HSE06 hybrid DFT run on Pt2MoSi3 (space group Pmc2_1, no. 26), Pd-for-Pt substitution (10-fold site), 1 in 8 finished: energy of substitution = 0.30 eV
r2SCAN+rVV10 run on CdSiP2 chalcopyrite, Ta-for-Cd substitution, 1 in 10 finished: energy of substitution = 2.04 eV